Computed values

1. TiPd (space group P4/mmm), (110) surface, 3.9 Å film: SCAN+rVV10 (remark: doubtful: it includes the strain energy of another functional's geometry) surface formation energy 2.17 J m⁻²
2. Ca₂O₃Zn (space group Cmc2₁), (100) face, 11.2 Å film: DFT (LDA) (remark: doubtful: it includes the strain energy of another functional's geometry) surface formation energy 0.99 J m⁻²
3. Ir2Al8Ge (space group C2/m), (010) surface, 14.2 Å film: DFT-PBEsol surface formation energy 1.45 J m⁻²
4. Zr3TaN2 (space group Cmcm), (010) surface, 11.0 Å film: DFT-PBEsol surface formation energy 2.40 J m⁻²
5. As₂CaLa₂ (space group P4/mbm), (100) face, 12.0 Å film: DFT-r2SCAN surface formation energy 1.30 J m⁻²
6. RhSnTe (space group P21/c), (110) surface, 8.8 Å film: DFT-PBEsol surface formation energy 1.19 J m⁻²
7. Ag₃Ga₃In (space group P6₃/mmc), (0001) face, 9.5 Å film: SG4 (remark: doubtful: it includes the strain energy of another functional's geometry) surface formation energy 0.63 J m⁻²
8. S₆Y₅ (space group C2/m), (010) face, 11.5 Å film: DFT-PBEsol surface formation energy 1.53 J m⁻²
9. NV (space group I4₁md), (110) face, 6.6 Å film: DFT-HSE06 (remark: doubtful: it includes the strain energy of another functional's geometry) surface formation energy 3.35 J m⁻²
10. Ge₂Hf (space group Cmcm), (100) face, 9.5 Å film: WC (remark: doubtful: it includes the strain energy of another functional's geometry) surface formation energy 1.78 J m⁻²
11. IrPtRh₂ (space group R3̄m), (112̄0) face, 4.1 Å film: DFT-r2SCAN surface formation energy 2.63 J m⁻²
12. BFe₂Rh₆ (space group Fm3̄m), (111) face, 13.4 Å film: DFT-PBEsol surface formation energy 2.32 J m⁻²